Simulation summary

Q: What does MS-PBEl give for a substitutional Sn impurity at the Al site (site 2 of 3) in orthorhombic AgAl8Y2 [Cmmm, no. 65] (1 of 24 replaced)?
A: The electronic DOS in a window of about ±0.4 eV centered on the Fermi energy is 0.372 states/eV per atom.

Q: What does PBEsol give for monoclinic Cd6MgMnS4Se4 [P2/m, no. 10]?
A: The electronic DOS in a window of about ±0.4 eV centered on the Fermi energy is 0.126 states/eV per atom, the spin polarization around the Fermi energy is 59.55 %, the largest local spin magnetic moment μ_spin is 4.129 μ_B and the mixing energy relative to Cd3MnS2Se2 and Cd3MgS2Se2 in the R-3m structure is -1.754 meV per atom.